Calculated properties

Crystal & Symmetry & Case & Method & Result & experiment \\
\hline
tetragonal Ba$_2$TiSnO$_6$ & #99 & - & r2SCAN with independent particles and G0W0's gap & IPA optical dielectric constant 4.15; Abbe number (ν$_d$) 36.1; spread in the absorption edge across light polarizations 0.39 eV; α at λ = 230 nm 1.71 per μm & - \\
YZn2 & Fd-3m & - & GGA-PBEsol & cell volume per atom 18 Å³ per atom & - \\
trigonal Cs$_2$Sb$_2$B$_2$O$_7$ & #164 & - & DD-r2SCANH with spin-orbit coupling & calculated energy band gap 5.2 eV & - \\
Na2Li2Cu2Se3 & I4mm & temperature: 300 & PET-MAD, anharmonic (SCPH), static frequency at 300 K, on a structure that the potential relaxed and DFT didn't & static frequency of the lowest Γ-point optical phonon at 300 K from SCPH with a machine-learned potential 36 1/cm & - \\
trigonal HfSeS & #156 & - & r2SCAN+rVV10 & frequency of the softest optical mode at the Brillouin-zone center 116 1/cm; top of the phonon spectrum at Γ with the LO–TO correction applied 316 1/cm; mean wavenumber of the polar vibrational modes 122 1/cm & - \\
Pt4Sn3As2Se3 & R3 & - & r²SCAN & cell volume per atom 20 Å³ per atom & - \\
tetragonal CaPt$_2$Ga$_7$ & #139 & - & r2SCAN, for the best-conducting or the mean polarisation & lowest plasmon energy (best-conducting or mean polarization) 14.55 eV & - \\
BaTiSi3O9 & P63 & - & r2SCAN+rVV10 & crystal density 3.51 g/cm^3; energy relative to competing phases 41 meV atom⁻¹; crystal binding energy relative to isolated atoms 6.58 eV/atom & BaTiSi3O9 (benitoite, P-6c2): density = 3.6 g/cm³ (from specific gravity) \\
monoclinic Na$_3$MnO$_4$F$_2$ & #5 & - & r2SCAN+rVV10 & calculated energy band gap 2.1 eV & - \\
orthorhombic KMoO$_2$(AsO$_4$) & #70 & - & r2SCAN with independent particles and HSE06's gap, at 589 nm & refractive-index anisotropy Δn at 589 nm (when below the direct energy gap) 0.138; refractive index at 589 nm (for photon energies below the direct gap) 1.86 & - \\
MgGeN2 & I-42d & - & a calculation of effective masses (r2SCAN on HSE06's structure, without spin-orbit coupling) & mean hole effective mass m$_h$* 1.16 m0; conduction-band density of states effective mass 0.25 m0; m*$_e$ along the lightest axis 0.24 m0; heaviest principal electron mass 0.27 m0; vertical energy gap from the conduction band edge to the next band up 0.71 eV; DOS effective mass m$_d$* for holes 1.32 m0 & - \\
tetragonal Hf$_2$PdH$_2$ & #139 & - & r²SCAN & crystal density 12.39 g/cm^3; energy relative to competing phases 52 meV atom⁻¹; electronic density of states at the Fermi level N(E$_F$) 0.73 per eV per atom & - \\
orthorhombic Y$_2$In$_5$Ge & #47 & - & isotropic Eliashberg theory in PBEsol & isotropic Eliashberg T$_c$ 0.1 K & - \\
orthorhombic indium(III) selenide (In$_2$Se$_3$) & #44 & temperature: 300 & Boltzmann equation in r2SCAN & κ$_l$,avg at T = 300 K (r²SCAN) 2.48 W/m-K & In2Se3 (α): thermal conductivity = 1.05 W/(m K) (300 K) \\
orthorhombic Na$_5$O$_2$Cl & #65 & - & r2SCAN+rVV10 & crystal density 2.14 g/cm^3; crystal binding energy relative to isolated atoms 3.08 eV/atom & - \\
orthorhombic Y$_5$Al$_2$Sb & #63 & - & r²SCAN & enthalpy of formation -0.6 eV/atom & - \\